First-principles data

The (100) surface plane of ordered NiGe0.5Si0.5 in P21, No. 4 (13.8 Å film) was studied in DFT-PBEsol, where its mean distance to the nearest neighbour equals 2.339 Å, its distance between the film's outermost nuclei equals 12.61 Å and its shortest distance between two atoms equals 2.241 Å. Within DFT-PBE, the (10-10) surface plane of CdMnTe2 in P-3m1, No. 164 (3.7 Å film) (remark: not the ground state) is found to have a mean distance to the nearest neighbour of 2.867 Å, a distance between the film's outermost nuclei of 2.047 Å and a shortest distance between two atoms of 2.812 Å. Within DFT-PBE, the (010) surface plane of In2AlPAs2 in Cm, No. 8 (8.4 Å film) is found to have a mean distance to the nearest neighbour of 2.470 Å, a distance between the film's outermost nuclei of 6.970 Å and a shortest distance between two atoms of 2.334 Å. Within DFT-PBE, a thin (010)-oriented layer of TiSi (about 8 Å thick, with Ta for the outermost Ti) is found to have a mean distance to the nearest neighbour of 2.634 Å, a height between the outermost atoms of 6.547 Å and a distance from a replaced site to the nearest atom of the rest of the film of 2.633 Å.